DFT results

Zn3Mo2O9 (001) on GeSe (100) by r2SCAN+rVV10 with HSE06 band edges → valence offset (film less substrate) -2.42 eV, conduction offset (film less substrate) 0.657 eV
Ar (100) on Sr2Ge (001) by r2SCAN+rVV10 with HSE06 band edges → valence offset (film less substrate) -8.69 eV, conduction offset (film less substrate) 0.939 eV
Bi2O2Te (103) on KBiS2 (10-14) by r2SCAN+rVV10 with HSE06 band edges → valence offset (film less substrate) 1.12 eV, conduction offset (film less substrate) -0.369 eV
La2Hf2O7 (110) on cubic ZnS (110) by r2SCAN+rVV10 with HSE06 band edges → valence offset (film less substrate) -1.37 eV, conduction offset (film less substrate) 1.13 eV
MgGeAs2 (100) on V2Se9 (110) by r2SCAN+rVV10 with HSE06 band edges → valence offset (film less substrate) 0.191 eV, conduction offset (film less substrate) 0.170 eV
P-3m1 CaMg2Bi2(0001) on Fm-3m Xe(111) by r2SCAN+rVV10 with HSE06 band edges → valence offset (film less substrate) 4.54 eV, conduction offset (film less substrate) -1.86 eV
ThOSe (001) on WSe2 (0001), fit 2 by r2SCAN+rVV10 with HSE06 band edges → valence offset (film less substrate) -1.17 eV, conduction offset (film less substrate) -1.28 eV
hexagonal CdS (0001)A on BaMg2Bi2 (0001) by r2SCAN+rVV10 with HSE06 band edges → valence offset (film less substrate) -1.91 eV, conduction offset (film less substrate) -0.293 eV
Rb2TeCl6 (110) on MgTe2 (110), fit 2 by r2SCAN+rVV10 with HSE06 band edges → valence offset (film less substrate) -2.80 eV, conduction offset (film less substrate) -1.47 eV
PdS2 (001) on As2Te3 (001) by r2SCAN+rVV10 with HSE06 band edges → valence offset (film less substrate) -0.328 eV, conduction offset (film less substrate) -0.0878 eV
CaWO4 (001) on Si (100) by r2SCAN+rVV10 with HSE06 band edges → valence offset (film less substrate) -5.06 eV, conduction offset (film less substrate) -0.594 eV
SrBi2Ta2O9 (110) on SrCN2 (11-20) by r2SCAN+rVV10 with HSE06 band edges → valence offset (film less substrate) -1.25 eV, conduction offset (film less substrate) -1.92 eV